Calculated properties

| crystal | symmetry | case | method | remark | result |
|---|---|---|---|---|---|
| cleavage of HCHO* into HCO* + H* on a D0₂₃ ZrAl₃(110) slab terminated by Al | - | - | r2SCAN+rVV10//rev-vdW-DF2 | not checked against measurements | reaction energy for separately adsorbed reactants and products 0.40 eV |
| a shorted capacitor of wurtzite Al0.67Sc0.33N (0001) on Pt(111) and under Hf-ended HfN(111) | - | 8 cation planes thick, ordered alloy with zigzag chains of the rarer cation, fcc Pt and rock-salt HfN strained to fit the film, abrupt single-domain model | spin-polarized r2SCAN+rVV10 on geometries relaxed without spin | not checked against measurements | ΔE (Pup state minus P_down state) 2.18 J m⁻² |
| polar orthorhombic HfO₂ (space group Pca2_1) with 6.25% of the cations replaced by Y and 3.12% by Mo | - | zero external stress, one special quasi-random Hf₂₉Y₂MoO₆₄ cell, domain-wall-free switching with interchange of the spacer and polar layers | PBEsol | not checked against measurements | ΔE(reversed − initial), same dopant site occupancy 1.5 meV per formula unit; spontaneous polarization Ps (half the switched charge along c) 53.7 μC/cm2 |
| AlGa₃P₄ | P-43m | cobalt incorporated on the aluminum sublattice, ordered phase of the alloy | r2SCAN with HSE06 band edges | a charge may not be stable; this method missed its lab check | lowest stable charge state q -2 e |
| bare bixbyite Y2O3(111) | - | Cl atom (bonded to Mo, and to Y of the surface; Cl-Mo 2.42 Å, Cl-surface Y 3.08 Å) of intact adsorbed MoO2Cl2, coverage 0.52 per nm² | r2SCAN ΔSCF on r2SCAN+rVV10 geometries | not checked against measurements; partly dissociated, with a bond stretched by over 18%; at best metastable, as a reacted form is lower | Cl 2p3/2 BE shift (reference: Cl attached to Mo in MoO₂Cl₂ vapor) -2.32 eV; initial-state term of ΔEB(Cl 2p3/2) relative to Cl attached to Mo in MoO₂Cl₂ gas -1.10 eV; electronic relaxation part of the chlorine 2p3/2 XPS shift, referenced to Cl attached to Mo in MoO₂Cl₂ vapour -1.22 eV |
| alpha-GaN | - | defect pair of beryllium incorporated on the gallium sublattice and calcium incorporated on the gallium sublattice, charge -1, spin 1/2, about C1 symmetry, nucleus: Ca with 4 N at 2.20 to 2.25 Å, part of the defect, 2.25 Å from the atom with the most spin | r2SCAN on HSE06 geometries | - | eQV_zz/h for ⁴³Ca -2.16 MHz; Voronoi spin population of the atom 0.045 electrons |
| (101) surface of α-cristobalite SiO₂ with 4.9 Q³ silanols/nm² | - | band of the symmetric C-H stretch of CH3 bonded to C (3 modes per cell) at the reacting site after the step O-HfCl3* + tBuOH → O-HfCl2(OtBu)* + HCl (earlier: HfCl4 binds at O-H and loses Cl as HCl), cell area 1.6 nm² | rev-vdW-DF2 | the product may have lower forms | d_avg of the bonds involved in the stretching mode 1.102 angstrom |
| zinc blende InAs | F-43m | nickel incorporated on the indium sublattice, neutral charge state, spin moment 3 μB, defect density 1×10²⁰ cm⁻³ | PBEsol (partly with r2SCAN force constants) + T-matrix and Boltzmann transport | the same calculation in r2SCAN missed its lab check; leaves out scattering by the defect's spin or reorientation; the change in the bonds probably reaches beyond the atoms calculated; from a small supercell, whose images affect the defect strongly; the host's gap nearly or wholly closes in this functional; sensitive to a small gap between the defect's levels | LTC at 300 K with the defect modelled solely by its mass difference ΔM 18.3 W/m·K; κL (300 K, defect IFC perturbation only) 14.5 W/m·K |
| indium gallium oxide (amorphous, 1 In per 5 Ga) | - | O atom (bonded to 3 Ga; 2.75 Å from the defect) at an O vacancy holding one H (charge +1; as H on metal; the missing O was bonded to 1 In and 2 Ga; nearest metals Ga at 2.0 Å, In at 2.1 Å, Ga at 3.0 Å, Ga at 3.1 Å and Ga at 3.6 Å) | LAK on r2SCAN geometries | such values missed their lab check; a learned potential made the glass | electric quadrupole coupling constant C_Q of the O-17 nucleus 4.21 MHz |
| the reaction Ir(hfac)(CO)2* → Ir(hfac)(CO)* + CO* on Ir(111) precovered with 6.2 CH3 per nm² | - | 1.61 nm² cell, hfac: hexafluoroacetylacetonate | harmonic transition-state theory on optB88-vdW//rev-vdW-DF2 | the same calculation in rev-vdW-DF2 missed its lab check on clean surfaces' barriers; may be too fast, as any rise to the separated fragments isn't counted | decadic logarithm of the forward rate coefficient in s⁻¹ at 200 °C 10.0; decadic logarithm of the forward rate coefficient in s⁻¹ at 300 °C 10.5; decadic logarithm of the forward rate coefficient in s⁻¹ at 400 °C 10.9; base-10 logarithm of the reaction probability per incident gas molecule at 300 °C, if not blocked by the layer 0.0 |
| C_O-H complex near the a-Al₂O₃/a-InGaZnO₄ interface | - | d_int = 3.5 Å (in a-InGaZnO₄, from interface #2) | TASK | one site in one model; shallow levels aren't counted; the passivant doesn't stay bonded at the defect; includes a wider rearrangement of the stack | thermodynamically stable charge state with EF at the valence band maximum of amorphous InGaZnO₄ 7 e; stable charge state with the Fermi level at the conduction band minimum of a-InGaZnO₄ 1 e |
| gas-phase dissociative ionization e⁻ + PPhCl2 → PCl2⁺ + Ph + 2 e⁻ | - | - | CCSD(T)//ωB97X-D3(BJ) | not checked against measurements | thermochemical onset at 0 K 12.05 eV |
| elementary step HCOOH* → HCO* + OH* over Ru(0001) at a (Cp) precoverage of 1.3 per nm² | - | surface cell area 1.59 nm² | RPBE//rev-vdW-DF2 | an adsorbed state may be short-lived | reverse activation barrier from the separately adsorbed products 0.73 eV |
| gas-phase reaction [InMe2F]2 → 2 InMe2F | - | - | a collision-limit estimate on r2SCAN-D4//PBE0-D3(BJ) | not checked against measurements | log10 of an upper bound on the high-pressure rate constant in s⁻¹ at 200 °C -2.6; log10 of an upper bound on the high-pressure rate constant in s⁻¹ at 300 °C 1.2 |
| TiN | Fm-3m | ordered alloy with iridium at a site fraction x = 1/8 on the titanium sublattice, neutral Ti7IrN8 cell of symmetry Fm-3m, in tension along [100], other stresses relaxed | r2SCAN | - | lateral strain ε_lat parallel to [010] at 1% axial extension -0.3 %; lateral strain ε_lat parallel to [010] at 1.75% axial extension -0.5 %; lateral strain ε_lat parallel to [010] at 2.5% axial extension -0.8 %; lateral strain ε_lat parallel to [010] at 5% axial extension -1.4 %; lateral strain ε_lat parallel to [010] at 7.5% axial extension -2.0 %; lateral strain ε_lat parallel to [010] at 10% axial extension -2.4 % |
| tetragonal P42/nmc ZrO₂ co-doped with Al on 6.25% of cation sites and Cl on 3.12% of anion sites | - | zero stress, one Zr₃₀Al₂O₆₂Cl₂ special quasirandom structure (SQS) | r2SCAN | the same calculation in r2SCAN+rVV10 missed its lab check | energy relative to the polar o-phase (Pca2_1) 5.2 meV per formula unit |